At the HISS level, the point defect As_O in monoclinic ZrO2 (P2_1/c, monoclinic) (3-fold Zr-coordinated O site, mean distance 2.09 Å, total magnetic moment 0 μB for q = +1 and 1 μB for q = 0, metastable configuration for q = +1) (remark: it has rearranged away from the named sites; a lower electronic state was found; one charge is never the lowest (negative U); such values missed their lab check) shows a relaxation energy (charge +1, from the geometry of charge 0) of 1.93 eV, a Huang Rhys factor (charge +1, from the geometry of charge 0) of 48, an effective phonon energy (charge +1, along the +1/0 configuration coordinate) of 37 meV, a relaxation energy (charge 0, from the geometry of charge +1) of 1.62 eV, a Huang Rhys factor (charge 0, from the geometry of charge +1) of 63 and an effective phonon energy (charge 0, along the +1/0 configuration coordinate) of 23 meV.
According to rev-vdW-DF2, Al(N(CH3)2)(dmap) adsorbed on Al-terminated NiAl(100) (dmap: 1-dimethylamino-2-propoxide) (remark: this method missed its lab check) has a formation energy (against Al(s), CH4(g), H2O(g), NH3(g) and H2(g)) of 2.10 eV.
According to r2SCAN, zirconium nitride (ZrN) (Fm-3m, cubic) (strained along the (100) plane normal, no lateral cell relaxation) has a stiffness of the softest long-wavelength acoustic wave (at 6% tensile strain) of 105.5 GPa and a stiffness of the softest long-wavelength acoustic wave (at 9% tensile strain) of 90.1 GPa.
According to r2SCAN+rVV10, the reaction GeCl2(g) + Cl* → GeCl3* (insertion in a surface bond) at a surface Ge atom on (111) face of germanium capped with chlorine atoms (1.25 nm² surface cell) has a zero-point correction to the activation barrier (from the adsorbed state) of 0.01 eV, a zero-point correction to the transition-state energy (relative to the separated reactants) of 0.02 eV, a zero-point correction to the adsorption energy before reaction of 0.01 eV and a zero-point correction to the reaction energy (from the separated reactants to the product) of 0.04 eV.
At the HSE06 level, the point defect Al_Si in hafnon (HfSiO4) (remark: the carriers may be the host's own; a charge may not be stable; the host's gap may be too narrow; not checked against measurements) shows a transition level above valence band (+1/0) of 0.21 eV and a transition level below conduction band (+1/0) of 7.03 eV.
According to r2SCAN molecular dynamics, one impact of a neutral 25 eV Ar atom on (0001) surface of β-Si3N4 bearing 6.0 NH2 and 6.0 NH per nm², with 4.0 NH2 per nm² replaced by Cl (incidence: normal, impact parameters: 1.45 Å (Cl, 0.3 Å above origin) and 1.65 Å (H, 0.8 Å below origin), slab temperature: 0 K, depth origin: topmost host atom, positive downward) (remark: one trajectory, not a mean) has a kinetic energy of the slab (at 41.4 fs) of 8.37 eV, a kinetic energy of the slab (at 44.1 fs) of 9.16 eV, a kinetic energy of the slab (at 96 fs) of 6.01 eV, a kinetic energy of the slab (at 159.1 fs) of 7.11 eV, a kinetic energy of the slab (at 202.6 fs) of 5.71 eV and a kinetic energy of the slab (at 262.6 fs) of 4.90 eV.
At the r2SCAN level, the (10-10) surface of TiB2 (P6/mmm) (AlB2-type structure, 15.7 Å slab, relaxed in the 1×1 cell, cut between atomic planes 0.87 Å apart, with B outermost on one side and Ti on the other, on the side cut with B outermost, for the B atom 0.55 Å below the outermost atom) (remark: r2SCAN probably overstates the clean faces' magnetism) shows an outward displacement from the bulk site of 0.07 Å, a lateral displacement from the bulk site of 0.00 Å, a Bader charge of 0.28 e and a shortest B-B distance of 1.608 Å.
At the PBEsol ΔSCF on r2SCAN+rVV10 geometries level, a surface Si atom (bonded to 2 Si and Ge, and to Si of the adsorbate; 0.5 Å below the adsorbate-free surface's top heavy atom) beside reacted Si2H6 (split into SiH3 (on Si) and SiH3 (on Ge)) on bare Si0.5Ge0.5(100), with buckled dimers (p(2×2)) (coverage 0.82 per nm²) (remark: its lab check passed, but had no case like this; one random arrangement of the alloy; other products may be lower) shows a core-level Si 2p3/2 binding energy (from the vacuum level of the adsorbate-free surface, calibrated to one measured line) of 104.19 eV and a core-level Si 2p3/2 binding-energy shift (relative to the substrate's own line) of -0.11 eV.
According to ωB97M-V//ωB97X-D3(BJ), the gas-phase protolysis RhCl3 + H2O2 → Rh(OOH)Cl2 + HCl has a Eckart tunneling factor at the highest transition state (100 °C) of 1, a Eckart tunneling factor at the highest transition state (200 °C) of 1, a Eckart tunneling factor at the highest transition state (300 °C) of 1 and a Eckart tunneling factor at the highest transition state (400 °C) of 1.
According to r2SCAN+rVV10, a surface Si atom (bonded to 2 Si and 4 Ti, and to Ru of the adsorbate; level with the adsorbate-free surface's top heavy atom) beside intact adsorbed RuCp2 on bare C54-phase TiSi2(001) (adsorption density 0.64 nm⁻²) (remark: the thin slab distorts; the surface is metastable, as it has a lower form; partly dissociated, with a bond stretched by over 18%; a bond of the surface opens) has a shortest bond length Si-Si of 2.51 Å, a longest bond length Si-Si of 2.53 Å, a shortest bond length Si-Ti of 2.61 Å, a longest bond length Si-Ti of 2.79 Å and a bond length Si-Ru (to the adsorbate) of 2.29 Å.
According to r2SCAN+rVV10, Pca2₁ Hf0.5Zr0.5O2 with 3.12% Al on cation sites and 1.56% H on anion sites (σ = 0, one Zr16Hf15AlO63H SQS supercell, coherent polarization reversal with polar/spacer layer exchange) (remark: not checked against measurements; another path to the same state is lower) has a switching barrier of 103.4 meV per formula unit.
According to ωB97X-D3(BJ), gaseous Fe(cod)⁻ (quartet, anion of: (1,5-cyclooctadiene)iron) (remark: a ground state's spin is unsure; more diffuse functions might bind the anion more) has a Hirshfeld charge on the Fe atom of -0.28 e, a Hirshfeld charge on the 1,5-cyclooctadiene ligand of -0.72 e, a Hirshfeld spin population on the Fe atom of 3.45 and a Hirshfeld spin population on the 1,5-cyclooctadiene ligand of -0.46.
At the r2SCAN level, an In atom (bonded to 5 O; 2.74 Å from the defect) at interstitial H (charge -1; as a hydroxyl; nearest metals Zn at 2.1 Å, Zn at 2.4 Å, In at 2.7 Å, In at 2.8 Å and In at 2.9 Å) in amorphous In-Zn oxide (In:Zn = 2:1) (remark: such values missed their lab check, which had only other elements; a learned potential made the glass; it may ionize in a larger cell; metals trap two of the electrons, and in HSE06 such forms are almost never as stable as charge +1) shows a quadrupole coupling C_Q of ¹¹⁵In of -243 MHz and a field-gradient asymmetry η of 0.41.
At the r2SCAN+rVV10 level, the band of the up-and-down vibration of H bonded to three Ru (mixed with the in-plane vibration of H bonded to three Ru; one mode per cell) at the reacting site before the step Me* + H* → CH4 (earlier: CH4 dissociates at a bond to H) on bare Ru(0001) (1.0 nm² cell) (remark: not checked against measurements) shows an infrared intensity (per cell, field normal to the surface) of 0.2 km/mol.
At the r2SCAN level, the As_Si-C_Si complex in 4H-SiC (P6_3mc, hexagonal) (4H host, defect of charge +1 at the Si site having 4 C atoms between 1.88 and 1.89 Å away) (remark: such values missed their lab check) shows an initial-state C 1s binding-energy shift from the perfect crystal (one atom 1.0 Å from the defect's centre) of 2.08 eV, an initial-state C 1s binding-energy shift from the perfect crystal (one atom 1.5 Å from the defect's centre) of 4.09 eV, an initial-state C 1s binding-energy shift from the perfect crystal (mean over 2 atoms 2.3 Å from the defect's centre) of 1.19 eV, an initial-state C 1s binding-energy shift from the perfect crystal (mean over 2 atoms 2.5 Å from the defect's centre) of 1.17 eV, an initial-state C 1s binding-energy shift from the perfect crystal (one atom 3.0 Å from the defect's centre) of 1.16 eV and an initial-state C 1s binding-energy shift from the perfect crystal (one atom 3.3 Å from the defect's centre) of 1.30 eV.
According to rev-vdW-DF2//r2SCAN+rVV10, the reaction PH3(g) → PH2* + H* (dissociative adsorption; PH2 goes to the Al rest atom and H to the Al adatom) at an adatom and the nearest rest atom (bare Al and bare Al) on clean AlN(0001)-2×2 with Al adatoms (1.00 nm² cell) (remark: not checked against measurements) has an adsorption energy before reaction (negative if bound) of -1.29 eV.
According to optB88-vdW//rev-vdW-DF2, chd adsorbed on Rh(111) precovered with 1.9 acac per nm² (1.57 nm² cell, acac: acetylacetonate, chd: 1,3-cyclohexadiene) (remark: the same calculation in rev-vdW-DF2 missed its lab check on clean surfaces; the clean surface's cell may differ in width) has a change in adsorption energy from the clean surface (positive if weaker) of 0.19 eV.
At the PBEsol level, the band of the O-H stretch of hydrogen-bonded OH bonded to Ga and In (the lower in wavenumber of 2 such; one mode per cell) at the reacting site after the step O-H* + O-WF5* → (O)2WF4* + HF (earlier: WF6 binds at O-H and loses F as HF) on InGaZnO4 (amorphous, surface OH: 6.9 nm⁻²) (cell area 1.2 nm²) (remark: such values missed their lab check in r2SCAN+rVV10; one small patch, and a learned potential made the glass; the product may have lower forms) shows a harmonic wavenumber of 2907 cm-1.
According to LAK on r2SCAN geometries, an O atom (bonded to 3 In and 1 Ga; 2.81 Å from the defect) at interstitial H (charge -1; as a hydroxyl; nearest metals Ga at 2.4 Å, In at 2.7 Å, In at 2.8 Å, Ga at 2.8 Å and In at 3.0 Å) in In-Ga-O in the amorphous phase (In:Ga at. ratio 2:1) (remark: such values missed their lab check; a learned potential made the glass; it may ionize in a larger cell; metals trap two of the electrons, and in HSE06 such forms are almost never as stable as charge +1) has a quadrupole coupling C_Q of ¹⁷O of 2.14 MHz.
At the r2SCAN+rVV10 level, the reaction S-S + HBr → S-Br + H-S of one molecule with one S-S bond in non-crystalline GeS2 (at one 2.06 Å bond picked as typical, with the attacked S bonded to 1 S and 1 Ge, and the leaving S to 1 S and 1 Ge at an angle of 102° to the bond, with the molecule beside it, before it reacts) (remark: a learned potential made the glass) shows a distance from the attacked S to the leaving S of 2.06 Å, a distance from the attacked S to the molecule's Br of 5.92 Å, a distance from the molecule's Br to the transferred H of 1.43 Å and a distance from the leaving S to the transferred H of 5.75 Å.
At the HISS level, Ca on Ga's site next to Mn on Ga's site in wurtzite GaN (P63mc) (net spin 3 μB at charge 0 and 4 μB at charge -1) (remark: this method missed its lab check) shows a transition level above valence band (0/-1) of 1.34 eV and a transition level below conduction band (0/-1) of 2.72 eV.
According to RPBE//rev-vdW-DF2, SiClI* → SiCl* + I* on Si/Ti-terminated Ti5Si3(0001) (remark: not checked against measurements; the program warned about an electronic state) has a reaction energy (each species adsorbed separately) of -0.71 eV.
According to B3LYP-D4/C-PCM, the first intermediate in the aqueous cleavage of the Ge-Si bond of GeH(OH)2-SiH3 (a cluster model of SiGe) by HF2⁻ with NH4⁺ (3 further explicit waters, etchant at 1 mol/L, its parts already together, associative path; at this point: adduct) has a Ge-Si distance (bond to the leaving group) of 2.395 Å, a Ge-F distance (new bond) of 2.005 Å and an angle between the new bond and the bond to the leaving group of 91 degrees.
At the r2SCAN+rVV10 level, single HCl on free-standing 1L 1H-MoS2 (one molecule) with one Mo and all six of its S neighbours missing (dissociatively chemisorbed) (remark: one such state, which may not be the lowest) shows a largest displacement of an atom of the sheet of 0.24 Å, a net spin moment of 2 μB, a size of the largest atomic moment that opposes the main one (in its PAW sphere) of 0.21 μB and a size of the largest atomic moment (in its PAW sphere) of 0.56 μB.
According to ωB97M-V/SMD//B3LYP-D4, the second transition state for cleavage of the Si-N bond in the silicon nitride cluster model Si(NH2)2(OH)-NH2 by aqueous H2PO4⁻ (3 further explicit waters, etchant at 1 mol/L, associative path; at this point: Si-N breaks) has a Si-N Wiberg bond order (bond to the leaving group) of 0.12, an intrinsic atomic orbital charge on the central Si of 1.83 e and an intrinsic atomic orbital charge on the leaving N of -0.84 e.
According to BEEF-vdW on rev-vdW-DF2 geometries, an ordered monolayer of the alcohol C12H26O (R-OH → RO* + ½ H2, R = dodecyl) on clean Cu(100) (3.94 × 10¹⁴ molecules/cm², 1 per cell) (remark: this kind of calculation missed its lab check; such changes were mostly too negative) has a change in work function on coating of -0.50 eV.
According to PBEsol, ZnS (F-43m) (in tension along [111], other stresses relaxed) has a true tensile stress (at 13.8% tensile strain) of 13.3 GPa, a true tensile stress (at 15% tensile strain) of 13.3 GPa, a true tensile stress (at 16.2% tensile strain) of 13.0 GPa and a true tensile stress (at 17.5% tensile strain) of 11.8 GPa.
At the HSE06 on r2SCAN geometries level, an O atom (bonded to 3 Ga at 1.88 to 1.95 Å) in amorphous Ga2O3 (a-Ga2O3) (pristine, quenched model 8) (remark: such values missed their lab check; a learned potential made the glass) shows a quadrupole coupling C_Q of ¹⁷O of 5.00 MHz.
According to r2SCAN, an Al vacancy near the interface of SiO2 on the polar faces of Al0.25Ga0.75N (d = 3.9 Å from interface 2 into Al0.25Ga0.75N, (000-1) N-face of Al0.25Ga0.75N abutting SiO2, NN: 4 N) (remark: one site in one model; a metastable level in HSE06; a broken-symmetry spin state; the same calculation in HSE06 missed its lab check) has a transition level above valence band of Al0.25Ga0.75N (+1/0) of 0.14 eV.
According to RPBE//rev-vdW-DF2, Al(C2H5)Cl(ads) → Al(C2H5)(ads) + Cl(ads) on Al/Cu-terminated θ-CuAl2(101) (remark: the surface itself rearranges) has an activation barrier from the adsorbed reactant of 0.25 eV.
According to transition-state theory on HSE06-D3(BJ)//r2SCAN+rVV10, the reaction Zn(C2H5)2(g) → ZnC2H5* + C2H5* (dissociative adsorption; ZnC2H5 goes to the P atom and C2H5 to the In atom) at two top atoms that face each other across a trough (bare In and bare P) on bare InP (110) surface (1.47 nm² supercell) (remark: r2SCAN+rVV10 missed its lab check on barriers) has a log10 of the rate constant of crossing the barrier in s⁻¹ (from the adsorbed state, 400 °C) of 11.6, a log10 of the rate constant of crossing the barrier in s⁻¹ (from the adsorbed state, 550 °C) of 11.9 and a log10 of the rate constant of crossing the barrier in s⁻¹ (from the adsorbed state, 700 °C) of 12.1.
According to a mean-field microkinetic model on optB88-vdW//rev-vdW-DF2 (worse than guessing on published processes), thermal ALD of PtSi on Si-terminated PtSi(011) (axes b < a < c) from Pt(acac)2, then SiCl4, then H2 (doses: 10 Pa for 2 s then 100 Pa for 10 s then 100 Pa for 10 s, with 5 s purges, acac: acetylacetonate) (remark: this model missed its lab check; the model has no sink for the precursor's carbon, so any that stays limits growth; saturation is unsure, as dense layers rebuild the surface; no growth of PtSi, with solid SiO2 favoured; that may be false, as this functional puts deposition too far uphill) has a net Si growth per cycle (400 °C) of 0.031 atoms/nm².